Simulation summary

| Compound | Symmetry | Method | Result | measured |
|---|---|---|---|---|
| Fe₄Ni | R-3m | r2SCAN | largest atom-resolved magnetic moment 2.98 Bohr magnetons; Js 2.42 T; magnitude of the spin polarisation P at the Fermi energy 55 %; magnetic energy difference ΔE = E_other − EFM (lowest-energy other order) 138 meV per magnetic atom | Fe0.8Ni0.2 (alloy): saturation moment per atom 2.22 μB |
| Cl₆H₆S₂Sn(111) slab | P2₁3 | r2SCAN+rVV10 | E_surf 0.12 J/m² | - |
| BiNb2O6F | Imma | HSE06 with spin-orbit coupling where it matters, at 300 K | HSE06 electron DOS mass 0.80 m_0 | - |
| Ba₂F₁₀Fe₃ | P2₁/c | r2SCAN+U | largest atom-resolved magnetic moment 3.45 Bohr magnetons; Js 0.00 T; magnetic energy difference ΔE = E_other − EFM (lowest-energy other order) -11 meV per magnetic atom | - |
| rock-salt SnAs | Fm-3m | r2SCAN | E_f -0.05 eV per atom | - |
| AsCuNa₂ | Cmcm | PBEsol, on the structure from HSEsol | electronic part of the relative permittivity from the PBEsol functional 11.16 | - |
| InNi₂Y₂ | P4/mbm | r2SCAN | E_f -0.50 eV per atom | - |
| GeIn₃Na₂ | P3m1 | r2SCAN | bulk modulus K 37 GPa | - |